r2SCAN meta-GGA run on low-density amorphous structure of InGaZnO₄ at 5.53 grams per cubic centimetre, In atom (neighbours O at 2.11, 2.12, 2.13 and 2.26 Å; nearest metal In at 3.05 Å; 2.15 Å from the defect) with the most spin in its sphere at an O vacancy (charge +1; the missing O was bonded to 2 In and 1 Ga; nearest metals In at 1.9 Å, In at 2.2 Å, Ga at 2.9 Å, Ga at 3.2 Å and Zn at 3.2 Å) (remark: a learned potential made the glass; this form is never the stable one in HSE06) finished: s-like net spin within the atom's PAW radius = 0.082 electrons, p-projected spin density integrated over the atomic PAW sphere = 0.060 electrons, l = 2 spin population in the atom's PAW augmentation sphere = 0.009 electrons